Calculations on Cd2HgS3 (space group P6_3mc) with HSE (remark: doubtful: it includes the strain energy of another functional's geometry) yield a formation energy of -0.57 eV/atom. With GGA-PBEsol, we obtain for Na3SbS4 (space group P-43m) a lowest optical phonon at the zone centre (negative if imaginary) of 53.15 cm⁻¹. With GGA-PBEsol, we obtain for Zr3TaSi4 (space group Pm) a formation energy of -0.88 eV/atom. Calculations on CsGaSe2 (space group C2/c) with GGA-PBEsol (remark: doubtful) yield an electron effective mass of 0.62 m_e.